PBE0-D3(BJ) gives the gas-phase reaction Cu(acac)(py) → Cu(acac) + pyridine (acac: acetylacetonato, py: pyridine) (remark: this method missed its lab check) an enthalpy of bond dissociation at 298 K of 130.6 kJ/mol and an entropy change of the reaction at 298 K and 1 bar of 158 J/(mol K).

r²SCAN-D4//PBE0-D3(BJ) gives the gas-phase reaction SbH2(NCO) → SbH2 + NCO (remark: not checked against measurements) an enthalpy of bond dissociation at 298 K of 298.8 kJ/mol.

CCSD(T)//PBE0-D3(BJ) predicts that the gas-phase reaction SiF4 → SiF3 + F has an enthalpy of bond dissociation at 298 K of 686.8 kJ/mol.

CCSD(T)//PBE0-D3(BJ) predicts that the gas-phase reaction AsCl2(NHMe) → AsCl2 + NHMe (remark: not checked against measurements) has an enthalpy of bond dissociation at 298 K of 273.1 kJ/mol.

PBE0-D3(BJ) predicts that the gas-phase reaction Fe(tfac)2 → Fe(tfac) + tfac (tfac: trifluoroacetylacetonato) (remark: not checked against measurements; a ground state's spin is unsure) has an enthalpy of bond dissociation at 298 K of 500.1 kJ/mol and an entropy change of the reaction at 298 K and 1 bar of 210 J/(mol K).

ωB97M(2)//PBE0-D3(BJ) gives the gas-phase reaction Ir(acac)(cod) → Ir(cod) + acac (acac: acetylacetonato, cod: 1,5-cyclooctadiene) (remark: not checked against measurements) an enthalpy of bond dissociation at 298 K of 514.7 kJ/mol.

PBE0-D3(BJ) predicts that the gas-phase reaction GeH3(OMe) → GeH3 + OMe (remark: not checked against measurements) has an enthalpy of bond dissociation at 298 K of 340.8 kJ/mol and an entropy change of the reaction at 298 K and 1 bar of 155 J/(mol K).

ωB97M-V//PBE0-D3(BJ) predicts that the gas-phase reaction ScCp2(iPr) → ScCp2 + iPr (remark: not checked against measurements) has an enthalpy of bond dissociation at 298 K of 223.0 kJ/mol, a ΔG (298 K, 1 bar) of 159 kJ/mol, a ΔG (500 K, 1 bar) of 117 kJ/mol and a ΔG (700 K, 1 bar) of 77 kJ/mol.

ωB97M-V//PBE0-D3(BJ) gives the gas-phase reaction SiMe3(NHtBu) → SiMe3 + NHtBu (remark: not checked against measurements) an enthalpy of bond dissociation at 298 K of 433.3 kJ/mol, a ΔG (298 K, 1 bar) of 376 kJ/mol, a ΔG (500 K, 1 bar) of 336 kJ/mol and a ΔG (700 K, 1 bar) of 296 kJ/mol.

ωB97M-V//PBE0-D3(BJ) predicts that the gas-phase reaction Si(NHMe)(OMe)3 → Si(OMe)3 + NHMe (remark: not checked against measurements) has an enthalpy of bond dissociation at 298 K of 460.0 kJ/mol, a ΔG (298 K, 1 bar) of 406 kJ/mol, a ΔG (500 K, 1 bar) of 369 kJ/mol and a ΔG (700 K, 1 bar) of 332 kJ/mol.

ωB97M(2)//PBE0-D3(BJ) predicts that the gas-phase reaction PMe2F → PMe2 + F has an enthalpy of bond dissociation at 298 K of 500.7 kJ/mol.

r²SCAN-D4//PBE0-D3(BJ) gives the gas-phase reaction SbCl3(NHMe2) → SbCl3 + HNMe2 (remark: not checked against measurements) an enthalpy of bond dissociation at 298 K of 59.6 kJ/mol.

ωB97M-V//PBE0-D3(BJ) predicts that the gas-phase reaction Bi(nPr)3 → Bi(nPr)2 + nPr (remark: not checked against measurements) has an enthalpy of bond dissociation at 298 K of 201.0 kJ/mol, a ΔG (298 K, 1 bar) of 140 kJ/mol, a ΔG (500 K, 1 bar) of 97 kJ/mol and a ΔG (700 K, 1 bar) of 54 kJ/mol.

CCSD(T)//PBE0-D3(BJ) gives the gas-phase reaction Zr(iBu)(NMe2)3 → Zr(NMe2)3 + iBu (remark: not checked against measurements) an enthalpy of bond dissociation at 298 K of 295.4 kJ/mol.

r²SCAN-D4//PBE0-D3(BJ) predicts that the gas-phase reaction Zn(OH) → Zn + OH (remark: not checked against measurements) has an enthalpy of bond dissociation at 298 K of 193.7 kJ/mol.

ωB97M-V//PBE0-D3(BJ) predicts that the gas-phase reaction SF5 → SF4 + F (remark: not checked against measurements) has an enthalpy of bond dissociation at 298 K of 157.7 kJ/mol, a ΔG (298 K, 1 bar) of 115 kJ/mol, a ΔG (500 K, 1 bar) of 85 kJ/mol and a ΔG (700 K, 1 bar) of 56 kJ/mol.

CCSD(T)//PBE0-D3(BJ) gives the gas-phase reaction Zr(NEtMe)(OMe)3 → Zr(NEtMe)(OMe)2 + OMe (remark: not checked against measurements) an enthalpy of bond dissociation at 298 K of 471.3 kJ/mol.

ωB97M(2)//PBE0-D3(BJ) gives the gas-phase reaction RuBr3 → RuBr2 + Br (remark: not checked against measurements; spin-orbit coupling is treated only roughly) an enthalpy of bond dissociation at 298 K of 202.5 kJ/mol.

ωB97M-V//PBE0-D3(BJ) predicts that the gas-phase reaction NiCl2(tmeda) → NiCl2 + tmeda (tmeda: tetramethylethylenediamine) (remark: not checked against measurements; unsure, as CCSD(T) disagrees) has an enthalpy of bond dissociation at 298 K of 231.9 kJ/mol, a ΔG (298 K, 1 bar) of 178 kJ/mol, a ΔG (500 K, 1 bar) of 142 kJ/mol and a ΔG (700 K, 1 bar) of 108 kJ/mol.

PBE0-D3(BJ) predicts that the gas-phase reaction ScCp2(OMe) → ScCp2 + OMe (remark: not checked against measurements) has an enthalpy of bond dissociation at 298 K of 414.9 kJ/mol and an entropy change of the reaction at 298 K and 1 bar of 178 J/(mol K).

r²SCAN-D4//PBE0-D3(BJ) predicts that the gas-phase reaction TiCl3(acac) → TiCl2(acac) + Cl (acac: acetylacetonato) has an enthalpy of bond dissociation at 298 K of 314.0 kJ/mol.

r²SCAN-D4//PBE0-D3(BJ) gives the gas-phase reaction Hf(MeCp)(OtBu)3 → Hf(MeCp)(OtBu)2 + OtBu (remark: not checked against measurements) an enthalpy of bond dissociation at 298 K of 456.3 kJ/mol.

ωB97M(2)//PBE0-D3(BJ) gives the gas-phase reaction HfMe3 → HfMe2 + Me (remark: not checked against measurements) an enthalpy of bond dissociation at 298 K of 307.6 kJ/mol.

PBE0-D3(BJ) gives the gas-phase reaction Ta(NtBu)(OH)3 → Ta(NtBu)(OH)2 + OH (remark: not checked against measurements) an enthalpy of bond dissociation at 298 K of 511.3 kJ/mol and an entropy change of the reaction at 298 K and 1 bar of 191 J/(mol K).